Task: estimate the one-shot HSE06 on r2SCAN+rVV10 orbitals and geometries result for a vacuum-separated ZrO$_{2}$ (111) slab containing 5 cation layers and constructed from the monoclinic structure (space group P21/c) (p(2×1) cell, clean slab) (remark: not checked against measurements).
Answer: surface energy γ (mean of both faces) 1.2 J/m² and energy with respect to the bulk monoclinic (P21/c) phase 382.9 meV per cation